Computed values

With DFT (PBEsol), we obtain for cobalt disilicide (CoSi2) in Fm-3m, no. 225 (fluorite structure, uniaxial tension along [221], all other stress components relaxed) (remark: not checked against measurements; the functionals may not fail in the same way) an engineering strain at the peak of the tensile stress–strain curve of 25 %.
Calculations on tungsten (W) in Im-3m, no. 229 (tensile axis ∥ [221], all other σ_ij = 0) with DFT (r2SCAN) (remark: not checked against measurements) yield an engineering strain at the peak of the tensile stress–strain curve of 27.5 %.
With DFT (PBEsol), we obtain for LiNbO3 in R3c (LiNbO3-type structure, in tension along [2-1-10], other stresses relaxed) (remark: not checked against measurements) an engineering strain at the peak of the tensile stress–strain curve of 8.0 %.